Calculated properties

We ran MACE-MPA-0 (machine-learned potential) on cubic TbAs (Fm-3m) (+1% uniaxial strain along [110]) and found that its E_strained − E_unstrained is 0.851 meV per atom and its longitudinal stress in uniaxial tension (+) or compression (−) is 1.087 GPa.
When monoclinic Zr2TiGeO8 (Cm) (-1.2% biaxial strain in the (010) plane) is calculated with rigid-ion Morse (force field) (remark: doubtful: it relaxed to a cell whose proportions differ from the given one's by over 8%), the E_strained − E_unstrained is 5.398 meV per atom and the average in-plane stress (tensile positive) is -5.774 GPa.
When TiMoRe2 (Fm-3m) (-1% biaxial strain in the (110) plane) is calculated with PET-OMat-S (machine-learned potential), the E_strained − E_unstrained is 4.645 meV per atom and the average in-plane stress (tensile positive) is -4.965 GPa.
We ran PET-OMat-S (machine-learned potential) on BaPbSn2O6 (Amm2) (-1.5% biaxial strain in the (100) plane) and found that its E_strained − E_unstrained is 5.372 meV per atom and its average in-plane stress (tensile positive) is -4.112 GPa.